Q: What does PET-OMat-S (machine-learned potential) give for Si3Ge6C (R3m, No. 160) (+2% uniaxial strain along [0001])?
A: The strain energy is 3.880 meV atom⁻¹ and the applied uniaxial stress (σ > 0 for tension) is 3.042 GPa.

Task: estimate the MEAM (force field) result for Cr3FeCo4 (I4/mmm, No. 139) (+3% biaxial strain in the (001) plane, other dimensions held).
Answer: strain energy 24.07 meV atom⁻¹ and mean in-plane stress (negative in compression) 10.49 GPa

Task: estimate the r2SCAN+D3(BJ) result for P (R-3m, No. 166) (+2.4% uniaxial strain along [0001], other dimensions held).
Answer: strain energy 0.860 meV atom⁻¹ and applied uniaxial stress (σ > 0 for tension) 0.415 GPa

Task: estimate the PET-OMat-S (machine-learned potential) result for ordered Cd0.5Zn0.5Te (R3m, No. 160) (-1% biaxial strain in the (0001) plane).
Answer: strain energy 1.536 meV atom⁻¹ and mean in-plane stress (negative in compression) -0.759 GPa

Task: estimate the SevenNet-l3i5 (machine-learned potential) result for PdNiSn4 (P4/mmm, No. 123) (+2.25% uniaxial strain along [001], other dimensions held).
Answer: strain energy 3.418 meV atom⁻¹ and applied uniaxial stress (σ > 0 for tension) 2.135 GPa

Q: What does r2SCAN give for Al4Se4TeS (Pmm2) (+3% biaxial strain in the (100) plane)?
A: The strain energy is 10.04 meV atom⁻¹ and the mean in-plane stress (negative in compression) is 1.876 GPa.

Q: What does PBEsol give for ordered Si0.375Ge0.625 (R3m, No. 160) (+3% biaxial strain in the (0001) plane, other dimensions held)?
A: The strain energy is 22.04 meV atom⁻¹ and the mean in-plane stress (negative in compression) is 5.166 GPa.

Q: What does SevenNet-l3i5 (machine-learned potential) give for MgPb3Sn2Se6 (P3m1, No. 156) (+1% uniaxial strain along [11-20])?
A: The strain energy is 0.376 meV atom⁻¹ and the applied uniaxial stress (σ > 0 for tension) is 0.433 GPa.